Q: What does r2SCAN with independent particles and G0W0's gap, at long wavelengths give for Hf8O15 [P1]?
A: The long-wave birefringence by independent particles is 0.088 and the long-wave refractive index by independent particles is 2.17.

Task: estimate the r²SCAN result for the (111) face of cubic intermetallic Sm<sub>2</sub>RhAg [Fm-3m].
Answer: surface energy 1.07 J/m2

Task: estimate the strained cells' stresses (r2SCAN) result for cubic strontium germanate [Pm-3m] (temperature: 300, bands: hse06, carriers: electrons, doping: 19).
Answer: longitudinal modulus, as AMSET was given it 375 GPa

Task: estimate the r²SCAN result for In(SeO3)Br [Pnma].
Answer: shear modulus 23 GPa and Young's modulus 57 GPa

Task: estimate the HSE result for rhombohedral beryllium manganese oxide (BeMnO<sub>3</sub>) [R-3c].
Answer: computed band gap 2.52 eV

Task: estimate the r²SCAN result for monoclinic chromium rhenium boride (Cr<sub>3</sub>ReB<sub>8</sub>) [Pm].
Answer: bulk modulus 311 GPa

Task: estimate the HSE result for orthorhombic calcium lead telluride (Ca<sub>3</sub>PbTe<sub>4</sub>) [Pmmm].
Answer: computed least direct gap 2.14 eV

Task: estimate the r²SCAN result for PbAl2Te4 [I422].
Answer: density 5.57 g/cm³, energy above competing phases 37 meV/atom and cohesive energy 3.24 eV/atom